Computed values

r²SCAN on r²SCAN+rVV10 geometries run on bare Si(100) p(2×2) surface with tilted dimers, surface Si atom (bonded to H and 3 Si; 0.5 Å below the adsorbate-free surface's top heavy atom) beside intact adsorbed SiHMe3, surface coverage 0.85 nm⁻² finished: Bader atomic charge q(Si) in the electronic ground state = -0.04 e, Bader charge of Si with the core hole (hole charge included) = -0.81 e
r²SCAN on r²SCAN+rVV10 geometries run on SiO2 (amorphous, Si-CH3 coverage 4.1 nm⁻²), surface Si atom (bonded to 3 O, and to F of the adsorbate; 1.6 Å below the adsorbate-free surface's top heavy atom) beside reacted NF3 (split into CH3F2N (with CH3 from the slab, with no bond to the surface) and F (on Si)), surface coverage 0.69 nm⁻² (remark: one small patch, and a learned potential made the glass; other products may be lower) finished: Bader atomic charge q(Si) in the electronic ground state = 3.22 e, Bader charge of Si with the core hole (hole charge included) = 3.49 e